First-principles data

formula & space group & system & functional & remark & result \\
\hline
H at an interstitial site in amorphous In-Ga-Zn oxide (In:Ga:Zn = 4:1:1 at. ratio) & - & mean over samples, Fermi level at the conduction band minimum, against ½H2 & DD-PBE0 & a learned potential made the glass; the activation energy is too high, to judge by measurements & lowest formation energy plus long-range migration barrier (charge +1) 0.24 eV \\
4H-SiC & - & beryllium–fluorine defect pair (Be(Si)–F(C)), 4H polytype, charge 0, spin 1/2, on the hexagonal site of Si and the quasi-cubic site of C, about C1 symmetry, nucleus: F with 2 Si at 1.85 Å, part of the defect, 2.58 Å from the atom with the most spin & DD-PBE0 on HSE06 geometries & this charge is never the stable one & isotropic ¹⁹F hyperfine coupling a 1462 MHz; axial ¹⁹F hyperfine coupling b (A∥ = a + 2b) 56.3 MHz; net spin on the atom (in its Voronoi cell) 0.110 electrons \\
wurtzite BeO & P63mc & interstitial Ag & DFT (r2SCAN) & may be far off, from a poor partition & Bader charge of the Ag atom (defect charge +3) 1.15 e; Bader charge of the Ag atom (defect charge +2) 0.90 e; Bader charge of the Ag atom (defect charge +1) 0.52 e \\
beta-Si3N4 & - & carbon–germanium defect pair (C(Si)–Ge(Si)), net spin 1 μB at charge -1 and 0 μB at charge -2 & DD-r2SCAN & such values missed their lab check & emission width at 0 K (hole capture at charge -2) 0.86 eV \\
O3* on PF3-precovered Rh(111), 3.0 PF3 nm⁻² & - & 1.01 nm² cell & rev-vdW-DF2 & an adsorbed state may be short-lived; only a state on top of the layer, and a chemisorbed one may have been missed; it may split as it lands & O-O bond length within the adsorbate 1.28 Å \\
aqueous [Ce(H3SiO4)(H2O)7]³⁺ + e⁻ → [Ce(H3SiO4)(H2O)7]²⁺ & - & ligand, in any protonation state: silicate & LC-ωPBE-D3(BJ)/SMD//B3LYP-D4 with no outer waters and a literature proton hydration energy & the same calculation in ωB97M-V/SMD missed its lab check; the method's mean absolute error on like measurements is 0.44 V & standard reduction potential vs SHE 2.41 V \\
a single Al adatom at an A step (with a square microfacet) of Au(111) & - & - & RPBE & the same calculation in r2SCAN+rVV10 missed its lab check on barriers; a lower site may have been missed; the adatom is metastable, as it's lower once it enters or rearranges the surface & hopping barrier on the upper terrace 0.055 eV; hopping barrier along the step's foot 0.687 eV; barrier for descending the step by a hop, from its upper edge 0.115 eV; Ehrlich-Schwoebel barrier by a hop (descent saddle less terrace saddle) 0.060 eV \\
CH3OH* → CH2OH* + H* on Ru(10-15) precovered with 0.6 cymene nm⁻² & - & 1.69 nm² cell, cymene: p-cymene & harmonic transition-state theory on RPBE//rev-vdW-DF2 & the search may have missed a lower arrangement of the layer; any barrier to entering the layer is left out & log10 of the reaction probability per collision from the gas (300 °C, if the layer doesn't block it) -6.8 \\
wurtzite CdS (P63mc) with Al on 6.25% of the Cd sites (1.2×10²¹ cm⁻³) & - & periodic array of neutral dopants, at the undoped r2SCAN+rVV10 lattice & DFT (r2SCAN) & not checked against measurements & mean linear lattice strain if the cell were freed -0.163 %; lattice strain along c if the cell were freed 0.010 %; lattice strain perpendicular to c if the cell were freed -0.250 %; linear lattice strain per dopant density -1.31 Å³; computed change in the band gap from the dopants' lattice strain alone 0.007 eV \\
HfZrO4 & Pc & Mn on Hf's site, polar orthorhombic phase, Hf and Zr in alternate (001) planes, charge 0, spin 3/2, about C1 symmetry, nucleus: Mn with 6 O at 1.85 to 2.06 Å, part of the defect and with the most spin & DD-PBE0 on HSE06 geometries & not checked against measurements & quadrupole coupling eQVzz/h of ⁵⁵Mn 9.70 MHz \\
α-In2Se3-type AlGaTe3 QL, atomic order Te-Al-Te-Ga-Te (bottom first) & - & relaxed from a polar start, fourfold metal below and sixfold above & PBEsol with spin-orbit coupling & not checked against measurements; rough, as the gap is nearly or fully closed; the polar form is unstable; another form is lower than the polar one & valence band maximum relative to the vacuum above (at Γ) -5.037 eV; conduction band minimum relative to the vacuum above (at 0.96 of the way from Γ to M) -4.956 eV \\
amorphous In-Ga oxide (In:Ga = 1:5) & - & Ga atom (bonded to 5 O; 3.59 Å from the defect) at an O vacancy holding one H (charge +1; as H on metal; the missing O was bonded to 3 Ga; nearest metals Ga at 1.9 Å, Ga at 2.2 Å, Ga at 2.5 Å, Ga at 3.4 Å and Ga at 3.4 Å) & HSE06 on r2SCAN geometries & such values missed their lab check; a learned potential made the glass; includes a lasting rearrangement of the glass & quadrupole coupling C_Q of ⁷¹Ga -14.9 MHz \\